Computed values

formula; symmetry; method; remark; mean density of states in a window of roughly ±0.4 eV centred on E_F [states/eV per atom]
trigonal Pt2SSe2Te; P3m1; r²SCAN+D3(BJ); doubtful; 0.235